Simulation summary

| formula | case | theory | remark | electron energy E_max at peak ionization cross section [eV] |
|---|---|---|---|---|
| gaseous SiMe2Ph | name: dimethyl(phenyl)silicon | binary-encounter-Bethe (BEB) theory on G0W0 levels//ωB97X-D3(BJ) | not checked against measurements | 68 |
| gaseous AlMe2(AsH3) | name: (arsine)dimethylaluminium | binary-encounter-Bethe (BEB) theory on G0W0 levels//ωB97X-D3(BJ) | not checked against measurements | 59 |
| gaseous SiCl3(hmds) | name: (bis(trimethylsilyl)amino)trichlorosilane | binary-encounter-Bethe (BEB) theory on G0W0 levels//ωB97X-D3(BJ) | not checked against measurements | 69 |
| gaseous CS | name: carbon monosulfide | binary-encounter-Bethe (BEB) theory on G0W0 levels//ωB97X-D3(BJ) | not checked against measurements | 69 |